DFT results

Compound, Symmetry, Functional, Theoretical VBM–CBM gap [eV]
ScAlN2, P3m1, GW (G0W0 from PBE), 4.25